## Zn2GeTe4 (I-4), point defect V(Zn)^×, Zn-rich conditions
r²SCAN+rVV10 results
formation energy: 2.03 eV

## W3Mg3La4O18 (P-1)
DFT-HSE06 results
computed band gap: 4.39 eV

## Ni3Ca2 (R-3m)
DFT-r2SCAN results
bulk modulus: 43 GPa

## BePo (P6_3mc), point defect H(i)
the study of a defect (r²SCAN, against HSE06's band edges) results
defect's formation energy in mid-gap, under the growth that favours it: 1.12 eV

## Mg25Te2S23 (Immm)
DFT-r2SCAN results
density: 2.86 g/cm³
energy above competing phases: 89 meV/atom
cohesive energy: 3.84 eV/atom

## ScGe (Cmcm)
DFT-r2SCAN results
bulk modulus: 97 GPa

## IrAl5Ga2O12 (R3)
DFT-HSE06 results
volume: 9.1 Å³/atom

## MgGeP2 (Pca2_1), point defect Li(Mg)
the study of a defect (r²SCAN, along one configuration coordinate) results
defect's Huang-Rhys factor: 5.5
room-temperature width of the acceptor's emission band: 0.25 eV

## Sn3GeO8 (P2)
the study of doping limits (r²SCAN, against HSE06's band edges) results
p-type doping limit above the valence-band top: 1.35 eV
n-type doping limit below the conduction-band bottom: -2.08 eV

## Cu10Ge3 (C2/m)
DFT-r2SCAN results
volume: 12.2 Å³/atom

## Tl2Hf5B8 (P-6m2)
DFT-r2SCAN results
formation energy: -0.84 eV/atom

## Nb5Se4 (I4/m)
DFT-r2SCAN results
shear modulus: 54 GPa
Young's modulus: 141 GPa

## PaLaO4 (Fd-3m)
DFT-r2SCAN results
shear modulus: 80 GPa
Young's modulus: 211 GPa

## GeSi4H2 (P-3m1)
DFT-HSE06 results
computed least direct gap: 1.79 eV
computed band gap with spin-orbit coupling: 1.30 eV

## TaO5As (Cmc2_1)
DFT-r2SCAN results
volume: 15.6 Å³/atom

## Hf2(OH)2C (R-3m)
r²SCAN+D4 results
density: 9.52 g/cm³
states at Fermi level: 0.156 per eV per atom